Compound, System, Theory, Remark, ⁷¹Ga quadrupolar coupling constant C_Q [MHz]
amorphous Ga-Zn oxide (Ga:Zn = 2:1), "Ga atom (bonded to 4 O; 3.76 Å from the defect) at interstitial H (charge +1; as a hydroxyl; nearest metals Ga at 2.3 Å, Ga at 2.4 Å, Ga at 2.6 Å, Zn at 2.6 Å and Zn at 3.0 Å)", HSE06 on r2SCAN geometries, such values missed their lab check; a learned potential made the glass, 18.1